Calculated properties

| Crystal | Space group | Case | Theory | Result |
|---|---|---|---|---|
| cubic IrPdCuGa | F$\bar{4}$3m, no. 216 | 2.5 GPa | DFT-PBEsol | density of states within about 0.2 eV of the Fermi level 0.351 states/eV per atom; mean Fermi velocity 5.654 10⁵ m/s |
| Sc2HfNbGe2 | P-4m2 | on the lattice of Sc2TiNbGe2 | LDA+SOC | density of states within about 0.2 eV of the Fermi level 0.852 states/eV per atom |
| Sn2SSeTe2 | P3m1 | - | vdW-DF-cx | density of states within about 0.2 eV of the Fermi level 0.354 states/eV per atom |
| tetragonal CaZnAsN | P4/nmm, no. 129 | using the CaNiAsN cell parameters | DFT-PBEsol | density of states within about 0.2 eV of the Fermi level 0.222 states/eV per atom |
| orthorhombic V$_2$CSi | Pmn2$_1$, no. 31 | - | BLYP | density of states within about 0.2 eV of the Fermi level 0.544 states/eV per atom |
| trigonal Zr$_3$S$_3$Se$_2$Te | P3m1, no. 156 | - | r2SCAN+D3(BJ)+SOC | density of states within about 0.2 eV of the Fermi level 0.183 states/eV per atom |
| orthorhombic HfRhPt | Imm2, no. 44 | using the TaRhPt cell parameters | DFT-r2SCAN | density of states within about 0.2 eV of the Fermi level 0.678 states/eV per atom; mean Fermi velocity 3.946 10⁵ m/s; Drude plasma energy (mean over directions) 4.918 eV; resistivity times mean free path, ρλ (mean over directions) 11.09 10⁻¹⁶ Ω m² |
| cubic Ni$_2$CuSb | Fm$\bar{3}$m, no. 225 | - | BEEF-vdW | density of states within about 0.2 eV of the Fermi level 0.540 states/eV per atom; mean Fermi velocity 5.870 10⁵ m/s |